Calculated properties

## Mo2RuRh3Si2 [I4mm], -1.6% uniaxial strain along [110]
v2-sregTM results
near-Fermi-level density of states (DOS, window half-width ≈ 0.2 eV): 0.456 states/eV per atom

## ordered Sc0.25In0.25Ga0.5N [Cm, No. 8]
GGA-PBEsol results
highest Gamma-point phonon wavenumber of the calculated cell: 639.9 1/cm

## SrRuNi [Imma]
HISS results
atomic volume: 17.8 A^3/atom

## Rb2TaNbS6 [Imm2]
HSE06 hybrid DFT results
remark: doubtful: the cells may differ in a second way, such as a distortion that only some of them made, so their differences needn't come from the stated change
atomic volume: 27.9 A^3/atom